Computed values

| Crystal | Space group | System | Method | Result |
|---|---|---|---|---|
| Ba2MgS2Br2 | I4/mmm | -1% (100) biaxial strain | PET-OMat-S (machine-learned potential) | strain energy 1.350 meV per atom; avg. in-plane stress (+ = tension) -0.730 GPa |
| ordered Mg0.8Zn0.2O | I4/m | under biaxial strain of +1.5% in the (100) plane, other dimensions fixed | rigid-ion Morse (force field) | strain energy 5.122 meV per atom; avg. in-plane stress (+ = tension) 5.551 GPa |
| rock-salt PbTe | Fm-3m | +2.25% uniaxial strain along [110], other dimensions held | PET-OMat-S (machine-learned potential) | strain energy 3.330 meV per atom; uniaxial stress σ (positive in tension) 1.303 GPa |
| ordered In0.25Ga0.25Al0.5N | P-42m | under biaxial strain of +2.4% in the (110) plane, other dimensions fixed | PET-OMat-S (machine-learned potential) | strain energy 16.80 meV per atom; avg. in-plane stress (+ = tension) 8.777 GPa |
| scandium gallium nitride (Sc2GaN3) | Immm | +2.4% (001) biaxial strain | r2SCAN | strain energy 17.77 meV per atom; avg. in-plane stress (+ = tension) 10.83 GPa |
| ordered CuIn0.5Ga0.5Te2 | I-42m | +0.5% (001) biaxial strain | PET-MAD-S 1.6 (machine-learned potential) | strain energy 0.255 meV per atom; avg. in-plane stress (+ = tension) 0.282 GPa |
| Mg2Zn3O5 | I4/mmm | +1% biaxial strain in the (001) plane | rigid-ion Morse (force field) | strain energy 1.820 meV per atom; avg. in-plane stress (+ = tension) 3.099 GPa |
| strontium calcium gold antimonide (SrCaAuSb) | F-43m | uniaxially strained by +0.75% along [100] | PET-OMAD-S (machine-learned potential) | strain energy 0.257 meV per atom; uniaxial stress σ (positive in tension) 0.391 GPa |